Calculated properties

crystal  case  functional  remark  result
bare Mo(110) surface  reaction [C6H6N]* + Mo(NtBu)2(NMe2)2 → NMe2* + [C6H6N]Mo(NtBu)2(NMe2)* (Mo(NtBu)2(NMe2)2 = bis(tert-butylimido)bis(dimethylamido)molybdenum) at a full inhibitor layer of aniline (bound by aniline → C6H6N* + ½ H2; 2.6 per nm²), less one molecule per cell,, 1.54 nm² supercell  r²SCAN+rVV10  an unconfirmed saddle  shortest of the 4 reacting Mo–N distances at the transition state 2.15 Å; transition-state Mo···N separation, maximum of 4 reacting pairs 3.07 Å
gaseous OsOF2  name: difluorooxoosmium  B2GP-PLYP-D3(BJ)//ωB97X-D3(BJ)  -  relative electronic energy of the triplet (singlet = 0) 0.25 eV